{"compound": "Ca2AsH", "space_group": "P-6m2", "system": "at 6 GPa", "method": "DFT (PBEsol)", "hole mass (harmonic mean over directions) [m_e]": 0.997}
{"compound": "Sn3SiO8", "space_group": "Cmmm", "method": "GLLB-SC", "hole mass (harmonic mean over directions) [m_e]": 1.509}
{"compound": "YSc2In2N5", "space_group": "R-3m", "system": "-0.8% biaxial strain parallel to (0001)", "method": "DFT (PBEsol)", "hole mass (harmonic mean over directions) [m_e]": 0.413, "energy relative to the unstrained cell [meV/atom]": 2.228, "mean in-plane stress, positive in tension [GPa]": -3.449}
{"compound": "LiBiHfTiO6", "space_group": "F-43m", "method": "DFT (PBEsol)", "remark": "doubtful", "hole mass (harmonic mean over directions) [m_e]": 1.609}
{"compound": "Pb6OSe5", "space_group": "C2/m", "method": "DFT (PBE)", "hole mass (harmonic mean over directions) [m_e]": 0.139}
{"compound": "YTaO4", "space_group": "P-4m2", "method": "DFT (PBEsol)", "hole mass (harmonic mean over directions) [m_e]": 1.338}
{"compound": "NaLiAs2Se4", "space_group": "Cm", "method": "mBJ", "hole mass (harmonic mean over directions) [m_e]": 0.747}
{"compound": "NaI", "space_group": "Pm-3m", "method": "DFT-LDA", "hole mass (harmonic mean over directions) [m_e]": 0.658}
{"compound": "W3MoS8", "space_group": "Imm2", "system": "uniaxially strained by +2% along [100], zero transverse strain", "method": "PBE+D3(BJ)", "hole mass (harmonic mean over directions) [m_e]": 0.634, "energy relative to the unstrained cell [meV/atom]": 4.902, "uniaxial stress, positive in tension [GPa]": 4.588}
{"compound": "Al4PAs3", "space_group": "Pmm2", "method": "revPBE", "remark": "doubtful", "hole mass (harmonic mean over directions) [m_e]": 0.264}
{"compound": "YScSi2O7", "space_group": "C2", "system": "+1.6% biaxial (100) strain at constant perpendicular cell length", "method": "DFT (PBEsol)", "hole mass (harmonic mean over directions) [m_e]": 2.681, "energy relative to the unstrained cell [meV/atom]": 5.631, "mean in-plane stress, positive in tension [GPa]": 4.752}
{"compound": "ZrSnS2Se2", "space_group": "P3m1", "system": "uniaxially strained by +2% along [1-100], zero transverse strain", "method": "PBE+D3(BJ)", "hole mass (harmonic mean over directions) [m_e]": 0.558, "energy relative to the unstrained cell [meV/atom]": 3.329, "uniaxial stress, positive in tension [GPa]": 2.284}
{"compound": "SrCaSn2O6", "space_group": "P4/mmm", "method": "DFT (PBEsol)", "remark": "doubtful", "hole mass (harmonic mean over directions) [m_e]": 0.997}
{"compound": "Tl2SnCl6", "space_group": "Fm-3m", "method": "DFT (PBE)", "remark": "doubtful", "hole mass (harmonic mean over directions) [m_e]": 1.815}
{"compound": "InGa3O6", "space_group": "Cm", "method": "PBE+D3(BJ)", "remark": "doubtful", "hole mass (harmonic mean over directions) [m_e]": 1.538}
{"compound": "TiSi3O8", "space_group": "C2/m", "method": "DFT (PBE)", "hole mass (harmonic mean over directions) [m_e]": 1.520}